BaMnCr2O8 [P-3m1, no. 164] by r2SCAN+U => E_f -2.2 eV/atom
Co5Sn7 [I4mm, no. 107] by r²SCAN => E_f 0.1 eV/atom
Ta4Rh3 [P6/mmm, no. 191] by r²SCAN => E_f -0.4 eV/atom
Zr3Pd2Cu [P4/mmm] by r²SCAN => E_f -0.4 eV/atom
Pd3AgB [Amm2, no. 38] by r²SCAN => E_f -0.2 eV/atom
Mn2O3 [R-3, no. 148] by r2SCAN+U => E_f -2.0 eV/atom; vs experiment: Mn2O3 (Sc2O3 type, Ia-3): formation enthalpy -228.7 kcal/mol (298 K)
BaPtNpO6 [P312, no. 149] by r²SCAN => E_f -2.3 eV/atom
BaGdI4 [C2/c, no. 15] by r2SCAN+rVV10 => E_f -1.8 eV/atom
TaNb4Rh5 [P4/mmm, no. 123] by r²SCAN => E_f -0.5 eV/atom
C10H20O6 [P2_1, no. 4] by r2SCAN+rVV10 => E_f -0.5 eV/atom
SrMgPdCu [R3m, no. 160] by r²SCAN => E_f -0.4 eV/atom
BaPdCl4 [Pbcn] by r2SCAN+rVV10 => E_f -1.9 eV/atom
AsP [P-3m1, no. 164] by r2SCAN+rVV10 => E_f 0.1 eV/atom
Ba2Sr3As4 [P2_1/c, no. 14] by r2SCAN+rVV10 => E_f -1.4 eV/atom
TiVRhGa [F-43m, no. 216] by r²SCAN => E_f -0.7 eV/atom
Sr2Ag7Al12 [P-6] by r²SCAN => E_f -0.1 eV/atom